When FrRbK₂OBr₂ in #107 is calculated with r²SCAN+D3(BJ)-ATM (remark: without LO-TO splitting), the highest zone-center phonon is 262 cm-1.
When Cu₂SiO₃ in #36 is calculated with rVV10 (remark: without LO-TO splitting), the highest zone-center phonon is 1116 cm-1.
We ran DFT-r2SCAN on the barium lutetium oxide Ba₃Lu₄O₉ in #146 (uniaxial [11̄00] strain of +1.5%, laterally clamped) (remark: without LO-TO splitting) and found that its highest zone-center phonon is 672 cm-1.
When RuIr₇ intermetallic in #225 is calculated with DFT-r2SCAN (remark: without LO-TO splitting), the highest zone-center phonon is 202 cm-1.